DFT results

compound & space group & case & method & result \\
\hline
α-uranium(VI) oxide & P-3m1 & - & r2SCAN+rVV10 & shear modulus of elasticity 55.5 GPa \\
Mn2CoPd & Fm-3m & - & r2SCAN & total magnetic moment per atom 2.3 μB per atom \\
Bi$_2$Al$_5$Se$_8$Br$_5$ & P3m1 & - & HSE06 & calculated bandgap 0.6 eV \\
CaScBC$_2$ & I4mm & no spin & r2SCAN & density 2.93 g/cc; atomisation energy per atom 5.89 eV/atom \\
perovskite potassium nickel trifluoride & - & - & r2SCAN & calculated band gap volume deformation potential -0.90 eV; pressure derivative of the band gap 10.4 meV per GPa; calculated volume deformation potential of the minimum direct band gap -1.12 eV; relative increase in magnetic moments upon 1% volume expansion 0.09 % \\
CsLiSiP$_2$ & I-4m2 & - & r2SCAN+rVV10 & total magnetic moment per atom 0.0 μB per atom \\
NaBePO4 (sodium beryllium phosphate) & I-4, #82 & - & HSE06 & formation energy from the elements -2.6 eV/atom \\
ZrCuSiP & P4/nmm & - & r2SCAN & total magnetic moment per atom 0.0 μB per atom \\
K$_2$Ba$_3$Se$_6$ & Pmm2 & - & r2SCAN+rVV10 & formation energy from the elements -1.7 eV/atom \\
MnCo$_2$H$_3$ & Pnma & - & r2SCAN & formation energy from the elements 0.0 eV/atom \\
Cu2CoS2 & I-4m2 & - & r2SCAN+rVV10 & density 5.45 g/cc; decomposition energy (negative if stable) 149 meV atom⁻¹; atomisation energy per atom 4.11 eV/atom \\
ScHf$_2$B$_6$ & P6$_3$/mmc & - & r2SCAN & formation energy from the elements -1.0 eV/atom \\